Calculated properties

Formula, Symmetry, Method, Result
CoMnO2(OH)2, "Fdd2, no. 43", r2SCAN+U, maximum altermagnetic spin splitting 0.47 eV; mean altermagnetic spin-splitting energy ⟨ΔE⟩ 0.072 eV; altermagnetic (AM) stabilisation energy ΔE = min(E_non-AM) − min(E_AM) 0.0 meV per magnetic atom
BaHgPb, "P63/mmc, no. 194", DFT-PBEsol, average volume per atom 33.5 Å3/atom